First-principles data

Formula & Symmetry & Case & measured & Theory & Remark & Surface energy [J m-2] \\
\hline
chalcopyrite ZnSnSb2 (110) & - & 9.0 Å film & - & r2SCAN & doubtful: it includes the strain energy of another functional's geometry & 0.54 \\
WC-type MoN (11-20) & - & 8.6 Å film & - & PBEsol & doubtful: it includes the strain energy of another functional's geometry & 2.22 \\
stishovite (SiO2) & P42/mnm & (110) surface, 8.9 Å film & SiO2 (amorphous): mean surface energy 0.26 J/m² (296 K, total surface energy (enthalpy), heat of solution) & r2SCAN+D4 & doubtful: it includes the strain energy of another functional's geometry & 1.78 \\
trigonal YAl2Ge2 (11-20) & No. 164 & 6.4 Å film & - & PET-OMat-S (machine-learned potential) & - & 0.85 \\